crystal; case; functional; remark; result
amorphous In-Zn oxide (In:Zn = 2:1); "In atom (neighbours O at 2.05, 2.11, 2.12, 2.20 and 2.33 Å; nearest metal Zn at 3.03 Å; 2.74 Å from the defect) at interstitial H (charge +1; as a hydroxyl; nearest metals In at 2.6 Å, In at 2.6 Å, In at 2.7 Å, Zn at 2.8 Å and Zn at 2.9 Å)"; LAK ΔSCF on r²SCAN geometries; "not checked against measurements; a learned potential made the glass; without the cell's charged background, about 0.2 eV higher per unit of positive charge"; In 3d core-level binding energy shift relative to the In average in the defect-free film 0.32 eV
amorphous In-Ga mixed oxide with a molar In-to-Ga ratio of 2:1; "In atom (with a share of the trapped electrons; neighbours O at 2.07, 2.19, 2.25 and 2.28 Å; nearest metal Ga at 2.68 Å; 1.69 Å from the defect) at an O vacancy (charge 0; the missing O was bonded to 2 In and 2 Ga; nearest metals In at 1.7 Å, Ga at 1.7 Å, In at 2.1 Å, Ga at 2.9 Å and Ga at 3.6 Å)"; r²SCAN ΔSCF; "not checked against measurements; a learned potential made the glass; includes a lasting rearrangement of the glass"; In 3d core-level binding energy shift relative to the In average in the defect-free film -0.13 eV
amorphous In-Ga-Zn-O (In:Ga:Zn = 1:3:2); "In atom (neighbours O at 2.06, 2.11, 2.12, 2.15 and 2.29 Å; nearest metal Ga at 3.03 Å), defect-free, melt-quenched sample 6"; LAK ΔSCF on r²SCAN geometries; "not checked against measurements; a learned potential made the glass"; In 3d core-level binding energy shift relative to the In average in the defect-free film 0.51 eV
amorphous In-Ga mixed oxide with a molar In-to-Ga ratio of 1:1; "In atom (with a share of the trapped electrons; neighbours O at 2.06, 2.11 and 2.24 Å; nearest metal In at 2.79 Å; 4.55 Å from the defect) at interstitial H (charge -1; as a hydroxyl; nearest metals Ga at 2.3 Å, Ga at 2.6 Å, In at 2.6 Å, Ga at 2.7 Å and In at 2.7 Å)"; HSE06 ΔSCF on r²SCAN geometries; "not checked against measurements; a learned potential made the glass; metals trap two of the electrons, and in HSE06 such forms are almost never as stable as charge +1; includes a lasting rearrangement of the glass; without the cell's charged background, about 0.2 eV higher per unit of positive charge"; In 3d core-level binding energy shift relative to the In average in the defect-free film -0.11 eV
ZB InP; Li_{In} defect, charge -2, atom: In with 4 P at 2.52 to 2.58 Å, 4.1 Å from the defect; r²SCAN ΔSCF; "such values missed their lab check, which had only other elements; one k-point can split like atoms by about 0.3 eV"; "change in indium 3d binding energy from its perfect-crystal value -0.57 eV; initial-state component of the indium 3d XPS chemical shift, referenced to the defect-free host -0.58 eV; core-hole screening component of the indium 3d XPS chemical shift vs. the defect-free crystal 0.01 eV"
am-InGaZnO4; "In atom (with a share of the trapped electrons; neighbours O at 2.17, 2.22 and 2.23 Å; nearest metal Zn at 2.58 Å; 1.42 Å from the defect) at an O vacancy with one H 2.7 Å away (charge -1; as H on metal; the missing O was bonded to 1 In and 3 Zn; the metals nearest to the vacant site are In at 1.4 Å, Zn at 2.2 Å, Zn at 2.4 Å, Zn at 3.0 Å and In at 3.2 Å)"; r²SCAN ΔSCF; "not checked against measurements; a learned potential made the glass; metals trap two of the electrons, and in HSE06 such forms are almost never as stable as charge +1; includes a lasting rearrangement of the glass; without the cell's charged background, about 0.2 eV higher per unit of positive charge"; In 3d core-level binding energy shift relative to the In average in the defect-free film -0.33 eV
amorphous In-Ga-Zn-O (In:Ga:Zn = 5:1:3); "In atom (with a share of the trapped electrons; neighbours O at 2.15, 2.16, 2.35 and 2.35 Å; nearest metal Zn at 2.96 Å; 1.63 Å from the defect) at an O vacancy with one H 3.8 Å away (charge -1; as H on metal; the missing O was bonded to 1 Ga and 2 Zn; the metals nearest to the vacant site are In at 1.6 Å, In at 1.8 Å, Zn at 1.9 Å, Zn at 3.5 Å and In at 3.6 Å)"; HSE06 ΔSCF on r²SCAN geometries; "not checked against measurements; a learned potential made the glass; it may ionize in a larger cell; metals trap two of the electrons, and in HSE06 such forms are almost never as stable as charge +1; without the cell's charged background, about 0.2 eV higher per unit of positive charge"; In 3d core-level binding energy shift relative to the In average in the defect-free film -0.46 eV
amorphous In-Ga mixed oxide with a molar In-to-Ga ratio of 1:2; "In atom (with a share of the trapped electrons; neighbours O at 2.09, 2.17, 2.17, 2.23 and 2.35 Å; nearest metal Ga at 2.73 Å; 4.86 Å from the defect) at interstitial H (charge -1; as a hydroxyl; nearest metals Ga at 2.4 Å, Ga at 2.5 Å, Ga at 2.5 Å, In at 2.9 Å and Ga at 3.2 Å)"; HSE06 ΔSCF on r²SCAN geometries; "not checked against measurements; a learned potential made the glass; metals trap two of the electrons, and in HSE06 such forms are almost never as stable as charge +1; without the cell's charged background, about 0.2 eV higher per unit of positive charge"; In 3d core-level binding energy shift relative to the In average in the defect-free film -0.80 eV
amorphous In-Zn mixed oxide with a molar In-to-Zn ratio of 1:2; "In atom (with a share of the trapped electrons; neighbours O at 2.08, 2.19 and 2.26 Å; nearest metal Zn at 2.62 Å; 3.16 Å from the defect) at interstitial H (charge -1; as a hydroxyl; nearest metals Zn at 2.4 Å, Zn at 2.5 Å, Zn at 2.5 Å, Zn at 2.5 Å and In at 3.1 Å)"; HSE06 ΔSCF on r²SCAN geometries; "not checked against measurements; a learned potential made the glass; it may ionize in a larger cell; metals trap two of the electrons, and in HSE06 such forms are almost never as stable as charge +1; includes a lasting rearrangement of the glass; without the cell's charged background, about 0.2 eV higher per unit of positive charge"; In 3d core-level binding energy shift relative to the In average in the defect-free film -0.53 eV
amorphous In-Ga-Zn-O (In:Ga:Zn = 10:1:1); "In atom (neighbours O at 2.06, 2.09, 2.13, 2.16 and 2.23 Å; nearest metal In at 3.20 Å; 2.72 Å from the defect) at interstitial H (charge +1; as a hydroxyl; nearest metals In at 2.7 Å, In at 2.7 Å, In at 2.7 Å, In at 3.2 Å and In at 3.2 Å)"; HSE06 ΔSCF on r²SCAN geometries; "not checked against measurements; a learned potential made the glass; the structure isn't a minimum in HSE06; without the cell's charged background, about 0.2 eV higher per unit of positive charge"; In 3d core-level binding energy shift relative to the In average in the defect-free film 0.38 eV
amorphous In-Ga-Zn-O (In:Ga:Zn = 1:2:1); "In atom (with a share of the trapped electrons; neighbours O at 2.18, 2.20, 2.30 and 2.38 Å; nearest metal Ga at 2.70 Å; 1.98 Å from the defect) at an O vacancy (charge 0; the missing O was bonded to 1 In and 3 Ga; nearest metals Ga at 1.4 Å, In at 2.0 Å, Ga at 2.3 Å, Ga at 2.6 Å and Ga at 3.5 Å)"; HSE06 ΔSCF on r²SCAN geometries; "not checked against measurements; a learned potential made the glass"; In 3d core-level binding energy shift relative to the In average in the defect-free film -0.10 eV
amorphous In-Ga-Zn-O (In:Ga:Zn = 1:1:2); "In atom (with a share of the trapped electrons; neighbours O at 2.10, 2.20 and 2.21 Å; nearest metal In at 2.86 Å; 1.7 Å from the defect) at an O vacancy with one H 3.1 Å away (charge -1; as H on metal; the missing O was bonded to 1 In, 1 Ga and 2 Zn; the metals nearest to the vacant site are In at 1.7 Å, In at 2.1 Å, Zn at 2.2 Å, Ga at 2.7 Å and Zn at 3.2 Å)"; r²SCAN ΔSCF; "not checked against measurements; a learned potential made the glass; metals trap two of the electrons, and in HSE06 such forms are almost never as stable as charge +1; includes a lasting rearrangement of the glass; without the cell's charged background, about 0.2 eV higher per unit of positive charge"; In 3d core-level binding energy shift relative to the In average in the defect-free film -0.16 eV
amorphous In-Ga mixed oxide with a molar In-to-Ga ratio of 3:1; "In atom (neighbours O at 2.07, 2.09, 2.15, 2.20 and 2.21 Å; nearest metal In at 3.28 Å), defect-free, melt-quenched sample 5"; HSE06 ΔSCF on r²SCAN geometries; "not checked against measurements; a learned potential made the glass"; In 3d core-level binding energy shift relative to the In average in the defect-free film 0.30 eV
amorphous In-Ga-Zn-O (In:Ga:Zn = 2:1:2); "In atom (neighbours O at 2.07, 2.13, 2.20 and 2.21 Å; H at 1.83 Å; nearest metal Ga at 2.94 Å; 1.83 Å from the defect) at interstitial H (charge -1; as H on metal; nearest metals In at 1.8 Å, In at 2.0 Å, Zn at 2.4 Å, Zn at 2.7 Å and In at 3.2 Å)"; LAK ΔSCF on r²SCAN geometries; "not checked against measurements; a learned potential made the glass; usually not the lowest form at this charge; without the cell's charged background, about 0.2 eV higher per unit of positive charge"; In 3d core-level binding energy shift relative to the In average in the defect-free film -0.01 eV
amorphous Al2O3 on bixbyite In2O3(001); "In atom (bonded to 5 O at 2.10 to 2.39 Å; 2.5 Å from the defect's centre; 1.1 Å into the bixbyite In2O3 from the interface) at an O vacancy (charge +2; 0.1 Å into the amorphous Al2O3 from the interface) in a stack"; HSE06 ΔSCF; "atoms' shifts narrowly missed their lab check; one small model of the interface; includes a wider rearrangement of the stack"; core-level In 3d binding-energy shift (relative to the mean line inside the bixbyite In2O3 without the defect) 1.61 eV
amorphous In-Ga-Zn-O (In:Ga:Zn = 3:2:1); "In atom (neighbours O at 2.08, 2.13, 2.22, 2.26, 2.27 and 2.58 Å; nearest metal In at 3.17 Å; 2.59 Å from the defect) at interstitial H (charge +1; as a hydroxyl; nearest metals Ga at 2.4 Å, Zn at 2.4 Å, Zn at 2.6 Å, In at 2.6 Å and In at 2.7 Å)"; LAK ΔSCF on r²SCAN geometries; "not checked against measurements; a learned potential made the glass; without the cell's charged background, about 0.2 eV higher per unit of positive charge"; In 3d core-level binding energy shift relative to the In average in the defect-free film 0.29 eV